First-principles data

1. SrCa19 (P4/mmm): r2SCAN meta-GGA cell volume per atom 44 Å³/atom